DFT results

Within r2SCAN+SOC, electrons in SrPd3O4 (space group Pm-3n) (remark: The undoped crystal's own electrons and holes change the coefficient by 10 μV/K or more up to 10²⁰ per cm³ at 300 K, up to 10²¹ at 600 K and up to 10²¹ at 900 K, and the second set's often at heavier doping and lower temperature too. Those values, of which some even have their sign reversed, hang on the overlap, and on giving electrons and holes the same relaxation time. r2SCAN can close a real gap) is found to have a S (600 K, doping 1e+18 cm⁻³) of 17 μV/K, a S (600 K, doping 1e+19 cm⁻³) of 16 μV/K, a S (600 K, doping 1e+20 cm⁻³) of 4 μV/K and a S (600 K, doping 1e+21 cm⁻³) of -57 μV/K.
Within HSE06+SOC, holes in SrBi6V4O20 (space group P-1) is found to have a S (600 K, doping 1e+18 cm⁻³) of 715 μV/K, a S (600 K, doping 1e+19 cm⁻³) of 517 μV/K, a S (600 K, doping 1e+20 cm⁻³) of 318 μV/K and a S (600 K, doping 1e+21 cm⁻³) of 108 μV/K.